## (100) face of silicon, 2×1 reconstructed and covered with one hydrogen per dimer atom, after 1.7 hydrogen atoms per square nanometer are swapped for fluorine, recoil ejection of SiF from the surface, COM kick to SiF along the outward normal, E_recoil = 8.683 eV, 3 Si-Si bonds to slab, group's Si at depth 1.51 Å from topmost atom, A_cell = 1.18 nm², T = 0 K, one run
r2SCAN molecular dynamics results
perpendicular kinetic energy E_⊥ of SiF at 8.8 fs: 7.70 eV
perpendicular kinetic energy E_⊥ of SiF at 19.3 fs: 5.39 eV
perpendicular kinetic energy E_⊥ of SiF at 29.8 fs: 3.65 eV
perpendicular kinetic energy E_⊥ of SiF at 44.8 fs: 2.59 eV
perpendicular kinetic energy E_⊥ of SiF at 61.3 fs: 2.02 eV
perpendicular kinetic energy E_⊥ of SiF at 79.3 fs: 1.47 eV